Compound & Space group & System & Method & Remark & Energy of substitution [eV] \\
\hline
δ′-dititanium nitride & I41/amd & point defect F_N, 1 in 10 & HSE & - & 1.56 \\
CaSn2SrZn2 & P3m1 & point defect Ba_Sr, 1 in 4 & HSE & doubtful: it relaxed to a cell whose proportions differ from the given one's by over 8% & -0.06 \\
BiN2SnTi4 & P-6m2 & point defect Sb_Bi, 1 in 4 & HSE & - & -0.70 \\
C2La2N4O & C2/c & point defect Br_O, 1 in 6 & SevenNet-0+D3(BJ) (machine-learned potential) & - & 3.17 \\
Hf3N7NbZr3 & Cm & point defect O_N (site 5 of 7), 1 in 21 & HSE & - & -0.84 \\
Ga7Te10 & R32 & point defect Hg_Ga (site 1 of 3), 1 in 14 & SevenNet-l3i5 (machine-learned potential) & - & 0.46 \\
Hf3Ir2Au3 & P-62m & Cd substituting for Au, 1 in 9 & HSE & doubtful: it includes the strain energy of another functional's geometry & 0.36 \\
Al6CoCu2Ir & P3m1 & point defect Au_Ir, 1 in 4 & SevenNet-l3i5 (machine-learned potential) & - & 1.41 \\
MgTiRh4Zn2 & P4/mmm & Al substituting for Zn (site 1 of 2), 1 in 8 & HSE & - & -1.96 \\
In3Al3NP5 & P3m1 & Si substituting for Al (site 1 of 3), 1 in 9 & HSE & doubtful: it includes the strain energy of another functional's geometry & 1.57 \\
S4Se3Zn7 & Cm & point defect Cd_Zn (site 4 of 7), 1 in 14 & MACE-MPA-0 (machine-learned potential) & - & 0.48 \\
Ag3SbSe3 & R-3 & point defect Bi_Sb, 1 in 4 & r²SCAN & - & -0.46 \\
Ag3NO3Se & R3c & point defect Au_Ag, 1 in 12 & vdW-DF3-opt2 & - & 0.35 \\
LaNiP & P63/mmc & point defect Se_P, 1 in 12 & HSE & - & -0.20 \\
Be2Hf & P6/mmm & Ga substituting for Be, 1 in 24 & PET-MAD-S 1.6 (machine-learned potential) & - & -1.02 \\
L12 Fe3Ga & Pm-3m & point defect Co_Ga, 1 in 8 & r²SCAN & - & 1.07 \\
O6RuSrTe & P312 & point defect N_O, 1 in 18 & HSE & - & 3.69 \\
CaPt4Ga6 & P-6m2 & Ag substituting for Pt (10-fold site), 1 in 12 & r2SCAN+rVV10 & doubtful: it includes the strain energy of another functional's geometry & 1.62 \\
AuLaO & P4/nmm & point defect Zn_Au, 1 in 16 & GGA-PBEsol & - & 0.31 \\
BIn3N4 & P-43m & point defect Ge_B, 1 in 8 & r2SCAN+SOC & - & 0.10 \\
La4AgZn3 & P4/mmm & Pd substituting for Ag, 1 in 4 & r2SCAN+D3(BJ)-ATM+SOC & doubtful: it includes the strain energy of another functional's geometry & -1.01 \\
D019 InTi3 & P63/mmc & point defect Mn_Ti, 1 in 18 & r²SCAN & doubtful: the cells may be in different spin or electronic states, so their differences needn't come from the stated change & -0.09 \\
Ge4LaRh2Y & C2/m & point defect Pb_Ge (site 2 of 3), 1 in 16 & HSE & - & 1.11 \\
NSc2TiZn & P2/m & point defect Ga_Zn, 1 in 6 & MACE-MPA-0 (machine-learned potential) & - & -0.93 \\